| Compound | System | Method | Remark | Result |
|---|---|---|---|---|
| Langmuir–Hinshelwood step acac(a) + NH3(a) → Hacac(a) + NH2(a) over Rh(100) | Hacac: acetylacetone (enol), acac: acetylacetonate | harmonic transition-state theory on rev-vdW-DF2 | this method missed its lab check on barriers | common logarithm of the rate constant of the forward reaction in s⁻¹ per site, at 200 °C and unit coverages 4.0; common logarithm of the rate constant of the forward reaction in s⁻¹ per site, at 300 °C and unit coverages 5.2; common logarithm of the rate constant of the forward reaction in s⁻¹ per site, at 400 °C and unit coverages 6.1; lg(k_rev/s⁻¹) at 300 °C, site-normalised, unit coverages 5.3 |
| Ir(acac)(a) → Ir(CH3C(O)CHC(CH2)O)(a) + H(a) over Ir(100) | acac: acetylacetonate | harmonic transition-state theory on r²SCAN+rVV10//rev-vdW-DF2 | the same calculation in rev-vdW-DF2 missed its lab check on barriers | log10 of the forward rate constant in s⁻¹ at 200 °C 8.1; log10 of the forward rate constant in s⁻¹ at 300 °C 9.0; log10 of the forward rate constant in s⁻¹ at 400 °C 9.5; lg(k_rev/s⁻¹) at 300 °C, site-normalised, unit coverages 2.3 |
| Mo(N(CH3)2)4(a) → Mo(N(CH3)2)3(a) + N(CH3)2(a) on Mo(110) at an Si precoverage of 11.4 nm⁻² | 1.75 nm² cell | harmonic transition-state theory on RPBE//rev-vdW-DF2 | includes a transfer of charge that depends on the cell, and is probably overstated; the surface itself rearranges; DFT didn't follow the whole path; may be too fast, as any rise to the separated fragments isn't counted | log10 of the forward rate constant in s⁻¹ at 200 °C -2.7; log10 of the forward rate constant in s⁻¹ at 300 °C -0.3; log10 of the forward rate constant in s⁻¹ at 400 °C 1.3 |
| CH3N(CH3)CHCH* → N(CH3)2* + C2H2* on Al-terminated NiAl(100) | - | harmonic transition-state theory on optB88-vdW//rev-vdW-DF2 | the same calculation in rev-vdW-DF2 missed its lab check on barriers | log10 of the forward rate constant in s⁻¹ at 200 °C 10.1; log10 of the forward rate constant in s⁻¹ at 300 °C 10.9; log10 of the forward rate constant in s⁻¹ at 400 °C 11.5; lg(k_rev/s⁻¹) at 300 °C, site-normalised, unit coverages 4.6 |